asymmetric Σ17 61.9° (1 5̄ 5)/(7̄ 1̄ 1) GB in fluorite-type CoSi₂ with interstitial O, 77 sites prescreened with a machine-learned potential, this one at rank 2 from the most stable, 0.99 solute atoms per square nanometre | PBEsol (remark: not checked against measurements; may depend on the cell's size) | impurity segregation energy measured from its most stable position in bulk CoSi₂ (negative if trapped) -1.17 eV